DFT results

Pd2Bi (Cmc21); PBEsol; formation energy from the elements: -0.23 eV per atom
RuCoNi2 (R-3m), (11-20) surface, 3.8 Å film; HSE06; magnetization M: 1.52 μB per atom
Ti5Ru4Ga (P4/mmm); r2SCAN+SOC (remark: doubtful); DOS within ~0.2 eV of EF: 0.457 states/eV per atom
Sr3Au2Sn4 (C2/m); MACE-MPA-0 (machine-learned potential); incompressibility: 40 GPa
scheelite-type ZrGeO4, Sn-on-Ge substitution (Sn_Ge), 1 in 4; HSE06; energy of substitution: 0.86 eV
C15 ZrFe2 (Fd-3m), neutral Fe-on-Zr antisite defect (Fe_Zr), 24-atom cell, Fe-rich; PBEsol; ΔEf: 0.20 eV
CaMgAuAl (C2/m), (001) facet, 7.6 Å film; optPBE-vdW (remark: doubtful: it includes the strain energy of another functional's geometry); surface energy per unit area: 0.94 J/m²
K2BaMo2O8 (R-3m), neutral Ba-on-K antisite, 26-atom cell, from the pure elements; r2SCAN; ΔEf: -0.86 eV
TiHfZr7 (P-6m2); OFR2; DOS within ~0.4 eV of EF: 1.007 states/eV per atom; ΔH_mix relative to TiZr8 (P6/mmm) and TiHf8 (P6/mmm): -15.56 meV/atom
RhPt4Al5 (P4/m), (110) facet, 4.8 Å film; HSE06; DOS within ~0.2 eV of EF: 0.366 states/eV per atom
In2TiO5 (Cmcm), neutral In vacancy, 48-atom cell; HSE06; calculated largest energy gap near the Fermi level: 2.177 eV; calculated highest occupied to lowest unoccupied eigenvalue gap: 2.177 eV; total magnetic moment per cell: 3 Bohr magnetons; maximum site-projected spin moment: 0.730 Bohr magnetons
SmMnSi (P4/nmm), (100) facet, 7.8 Å film; PBEsol; calculated band gap: 0.00 eV
Ca3ZnO (R-3m), Al-on-Zn substitution (Al_Zn), 1 in 7; PBEsol; energy of substitution: -0.35 eV
In4Ga3P2As5 (R3m), neutral P interstitial (P_i), 42-atom cell; r2SCAN+D4; total magnetic moment per cell: 0.983 Bohr magnetons; maximum site-projected spin moment: 0.179 Bohr magnetons
ilmenite-type ZnSiO3; DD-PBE0; calculated band gap: 6.79 eV
VHfTaC3 (P3m1), neutral Ta-on-V antisite, 24-atom cell; r2SCAN; DOS within ~0.4 eV of EF: 0.302 states/eV per atom